Calculated properties

1. cubic RbCaHfNbO₆ (F-43m, cubic): DFT-PBEsol theoretical band gap E_g 2.49 eV
2. tetragonal HfNi₁₂Ga₃ intermetallic (P4/mmm, tetragonal), +2% biaxial strain in the (001) plane: DFT-PBE theoretical band gap E_g 0.00 eV
3. TiNbN2 (P4/mmm), -2.4% biaxial strain in the (001) plane, other dimensions held: DFT-PBE theoretical band gap E_g 0.00 eV
4. cubic cadmium(II) sulfide (F-43m, cubic), -1.5% biaxial strain in the (111) plane: RPBE+D3 theoretical band gap E_g 1.21 eV; vs measured: unstrained CdS (β, zincblende, F-43m): band gap = 2.5 eV
5. tetragonal Al₂CoCu intermetallic (P4/mmm, tetragonal), +0.8% uniaxial strain along [110]: DFT-PBEsol theoretical band gap E_g 0.00 eV
6. monoclinic ordered Mg₀.₂₅Hg₀.₇₅O (Pm, monoclinic): HSEsol (remark: doubtful: the step to a band edge, which was taken from another method's bands, may not hold here) theoretical band gap E_g 0.00 eV
7. Cd3HgZn2Se6 (Cm), on the lattice of Cd3HgZn2S6: LAK theoretical band gap E_g 1.44 eV
8. monoclinic osmium iridium sulfide OsIrS₄ (P2/m, monoclinic), at 0.5 GPa: rVV10 theoretical band gap E_g 0.00 eV
9. SnGeHf2O8 (Cmm2), at 6 GPa: PBE0 theoretical band gap E_g 5.01 eV
10. In₆Se₅S, 2D sheet, -1.2% biaxial strain in its plane: GLLB-SC theoretical band gap E_g 3.27 eV
11. trigonal PbCd₂S₂Se (P3m1, trigonal): GW (G0W0@PBE) theoretical band gap E_g 1.71 eV
12. LaAlP2 (P3m1): hybrid DFT (HSE06) theoretical band gap E_g 1.20 eV